DFT results

When the sulfur 2p core state in SrNi2S4 [P21/m] (reference: 2H-TaS2, in space group 194) is calculated with DFT-r2SCAN, the binding energy with respect to the top of the valence band is 161.54 eV, the core-level ΔE_b is 0.73 eV, the initial-state contribution to the core-level shift is 0.50 eV and the final-state part of the XPS binding energy shift is 0.23 eV. We ran r²SCAN+U on Mn3(AsO4)2 (manganese(II) arsenate) [P21/c] and found that its highest lattice vibrational frequency is 884 cm^-1, its average phonon frequency ⟨ω⟩ is 369 cm^-1, its equivalent Debye temperature for the first phonon frequency moment is 708 K, its largest gap in the phonon spectrum is 253 cm^-1, its ZPVE is 68.7 meV per atom and its constant-volume specific heat capacity at 298 K is 0.551 J/(g K). When Sc2AsTe [R-3m] is calculated with PBEsol+SOC, the room-temperature resistivity is 22.0 μΩ cm. When mobile electrons in AlSb (aluminum antimonide) [P42/mnm] is calculated with HSE06+SOC, the S at carrier concentration 1e+18 cm⁻³ and T = 900 K is -558 μV/K, the S at carrier concentration 1e+19 cm⁻³ and T = 900 K is -365 μV/K, the S at carrier concentration 1e+20 cm⁻³ and T = 900 K is -198 μV/K and the S at carrier concentration 1e+21 cm⁻³ and T = 900 K is -109 μV/K. We ran r²SCAN+rVV10 on Sr2CaTe3 [P-3m1] and found that its highest lattice vibrational frequency is 213 cm^-1, its frequency of the highest longitudinal optical (LO) mode at the Γ point is 213 cm^-1, its average phonon frequency ⟨ω⟩ is 107 cm^-1, its equivalent Debye temperature for the first phonon frequency moment is 206 K, its largest gap in the phonon spectrum is 0 cm^-1 and its ZPVE is 20.0 meV per atom. When mobile electrons in CaGeF6 [R-3] is calculated with HSE06+SOC, the S at carrier concentration 1e+18 cm⁻³ and T = 300 K is -438 μV/K, the S at carrier concentration 1e+19 cm⁻³ and T = 300 K is -245 μV/K, the S at carrier concentration 1e+20 cm⁻³ and T = 300 K is -87 μV/K and the S at carrier concentration 1e+21 cm⁻³ and T = 300 K is -20 μV/K. When valence-band holes in Ba3Sn2O7 [Cmmm] is calculated with r²SCAN+SOC, the S at carrier concentration 1e+18 cm⁻³ and T = 600 K is 793 μV/K, the S at carrier concentration 1e+19 cm⁻³ and T = 600 K is 595 μV/K, the S at carrier concentration 1e+20 cm⁻³ and T = 600 K is 399 μV/K and the S at carrier concentration 1e+21 cm⁻³ and T = 600 K is 221 μV/K. When Ba3(BO3)P [P63/mmc] is calculated with DFT-r2SCAN, the static dielectric constant κ is 14.8. We ran r²SCAN+SOC on mobile electrons in Sb4Se3 [R-3m] (remark: The undoped crystal's own electrons and holes change the coefficient by 10 μV/K or more up to 10¹⁹ per cm³ at 300 K, up to 10²⁰ at 600 K and up to 10²⁰ at 900 K, and the second set's often at heavier doping and lower temperature too. Those values, of which some even have their sign reversed, hang on the gap, and on giving electrons and holes the same relaxation time. r2SCAN usually makes a gap too narrow. HSE06 gives these bands a gap of 0.04 eV) and found that its highest power factor normalised by the relaxation time at 300 K is 21 ×10¹⁰ W/(m K² s), its highest power factor normalised by the relaxation time at 600 K is 50 ×10¹⁰ W/(m K² s) and its highest power factor normalised by the relaxation time at 900 K is 67 ×10¹⁰ W/(m K² s). We ran HSE06+SOC on mobile electrons in SnGe2F6 [C2/c] and found that its S at carrier concentration 1e+18 cm⁻³ and T = 300 K is -557 μV/K, its S at carrier concentration 1e+19 cm⁻³ and T = 300 K is -360 μV/K, its S at carrier concentration 1e+20 cm⁻³ and T = 300 K is -176 μV/K and its S at carrier concentration 1e+21 cm⁻³ and T = 300 K is -53 μV/K. When MoP (molybdenum phosphide) [Pnma] is calculated with DFT-r2SCAN, the T_c (μ* = 0.10) is 2.0 K and the T_c (μ* = 0.16) is 0.44 K. When mobile electrons in Ba2Y3Si2O8F5 [Pba2] is calculated with HSE06+SOC, the S at carrier concentration 1e+18 cm⁻³ and T = 900 K is -556 μV/K, the S at carrier concentration 1e+19 cm⁻³ and T = 900 K is -359 μV/K, the S at carrier concentration 1e+20 cm⁻³ and T = 900 K is -172 μV/K and the S at carrier concentration 1e+21 cm⁻³ and T = 900 K is -27 μV/K.